First-principles data

wurtzite GaN (space group P63mc), Be on Ga's site next to Fe on Ga's site, charge -1, spin 5/2, about C1 symmetry, nucleus: Ga with 4 N at 1.93 to 1.97 Å, 3.12 Å from the atom with the most spin, mean of 2 alike
functional: HSE06
remark: the isotropic part lacks core polarization
smallest-magnitude principal value of the ⁶⁹Ga hyperfine tensor: 7.46 MHz
intermediate-magnitude principal value of the ⁶⁹Ga hyperfine tensor: 8.39 MHz
⁶⁹Ga principal hyperfine coupling constant (largest in magnitude): 11.2 MHz